First-principles data

With HSE06 ΔSCF on r²SCAN+rVV10 geometries, we obtain for a C atom (in C9H21HfO3; bonded to H, O and 2 C; one of 3 alike) of the adsorbed product of the step O-H* + Hf(OiPr)4 → O-Hf(OiPr)3* + iPrOH on (101) face of alpha-cristobalite SiO2 carrying 4.9 hydroxyls per square nanometre as single silanols (θ = 0.61 nm⁻²) (remark: its lab check passed, but had no case like this; the product may have lower forms) a C 1s binding energy (referenced to the vacuum level of the adsorbate-free surface, calibrated to one measured line) of 291.92 eV.